{"formula": "Cr2ErO8Tl", "sg": "P-3m1", "xc": "r2SCAN shifted to the HSE06 gap", "n∞": 2.00, "high-frequency dielectric constant ε∞": 3.99, "refractive index n (λ = 589 nm)": 2.08, "long-wavelength birefringence": 0.018, "birefringence at 589 nm": 0.006, "Abbe coefficient": 16}
{"formula": "Ag2MgMn2O6", "sg": "R-3", "xc": "r2SCAN+U", "remark": "elastically unstable", "elastic constant C11 [GPa]": 270, "elastic constant C12 [GPa]": 85.9, "elastic constant C13 [GPa]": 56.7, "elastic constant C33 [GPa]": 193, "elastic constant C44 [GPa]": -12.1, "elastic constant C14 [GPa]": 0.4}
{"formula": "graftonite-type Mn3O8P2", "sg": "P21/c", "xc": "r2SCAN+U", "volume [A^3/atom]": 12.0}
{"formula": "AuPd3Te6", "sg": "R3", "xc": "r2SCAN+rVV10", "ε1 at 633 nm": -6.3, "imaginary relative permittivity (2nk) at 633 nm": 21}